Calculated properties

formula & space group & system & theory & median speed (heat carriers along the worst direction) [km/s] & median lifetime (heat carriers along the worst direction) [ps] \\
\hline
MnSrSeO$_6$ & P312 & at 600 kelvin & r2SCAN+U & 2.2 & 6.1 \\